First-principles data

compound, space group, case, theory, remark, result
rhombohedral Ta5Nb2C7, R-3m, "vanadium replacing Ta (site 2 of 3), 20% V-doped", r2SCAN+SOC, -, DOS within ~0.4 eV of EF 0.351 states/eV per atom
Sr2Au7Zn, P-4m2, "neutral Au vacancy (site 4 of 5), 30-atom cell", DFT (PBEsol), -, DOS within ~0.4 eV of EF 0.380 states/eV per atom
Co2PtNi9, P4/mmm, "Cu substituting for Ni (site 1 of 4), 11.1% Cu", DFT (r2SCAN), -, DOS within ~0.4 eV of EF 1.087 states/eV per atom; spin polarisation in the vicinity of the Fermi level -69.59 %; total magnetization of the cell 9.597 Bohr magnetons; maximum local spin moment 1.976 Bohr magnetons
hexagonal YPtPdIn, P63mc, -, DFT (PBEsol), -, DOS within ~0.4 eV of EF 0.533 states/eV per atom
Zr4GaC2P, P-6m2, "Sn substituting for Ga, 1 in 4", DFT (PBEsol), -, DOS within ~0.4 eV of EF 0.393 states/eV per atom
tetragonal YSi3, I4/mmm, "In_Y (17-fold site), 1 of 8 replaced", DFT (r2SCAN), -, DOS within ~0.4 eV of EF 0.329 states/eV per atom
cubic Sc2Ni6B, Fm-3m, "C_B, 1 of 4 replaced", DFT (r2SCAN), "doubtful: the average over energy may be far from the value at the Fermi level itself, and can even change the other way", DOS within ~0.4 eV of EF 0.464 states/eV per atom
Mn2AgAl3, P4/mmm, -, HSE12, -, DOS within ~0.4 eV of EF 0.251 states/eV per atom; spin polarisation in the vicinity of the Fermi level -19.48 %; maximum local spin moment 3.691 Bohr magnetons
tetragonal Hf7NbRh2Zn2, I4/mmm, two solute atoms far from each other, DFT (r2SCAN), -, DOS within ~0.4 eV of EF 0.601 states/eV per atom; pair interaction energy (negative = attractive) -0.010 eV
hexagonal Sc4GeC2Bi, P-6m2, -, DFT (r2SCAN), -, DOS within ~0.4 eV of EF 0.276 states/eV per atom
1T-PdSe2, -, "Pt_Pd, 1 of 9 replaced", DFT-LDA, -, DOS within ~0.4 eV of EF 0.395 states/eV per atom
orthorhombic IrIn3, Pnma, -, DFT (PBEsol), -, DOS within ~0.4 eV of EF 0.385 states/eV per atom
Sb3AsTe3, C2/m, "neutral Sb-on-As antisite, 42-atom cell", r2SCAN+D3(BJ), -, DOS within ~0.4 eV of EF 0.154 states/eV per atom
cubic Hf3Zn3N, Fd-3m, "Sb_Hf, 1 of 12 replaced", rev-vdW-DF2, -, DOS within ~0.4 eV of EF 0.506 states/eV per atom
monoclinic Sc4SbTeS2, P2/m, -, hybrid DFT (HSE06), -, DOS within ~0.4 eV of EF 0.353 states/eV per atom; shear modulus (VRH average) 55.32 GPa; VRH-averaged elastic modulus E 136.7 GPa; frequency of the highest optical mode at Γ in the computed cell 339.9 cm-1; VRH Poisson's ratio 0.236; longitudinal wave speed cL in a polycrystal 5.726 km/s
orthorhombic Mg3Ga, Fmmm, -, DFT (PBEsol), -, DOS within ~0.4 eV of EF 0.391 states/eV per atom